We ran r2SCAN meta-GGA on Cu2Ag2TeO6 (space group C2/m) and found that its effective hole mass 2° away from the [101] direction is 1.0 m0, its effective hole mass 4° away from the [10−1] direction is 3.2 m0 and its hole effective mass along b is 5.2 m0.
We ran r2SCAN meta-GGA on TlBH4 (space group Imm2) and found that its E(VB) − E(VB−1) is 1.40 eV.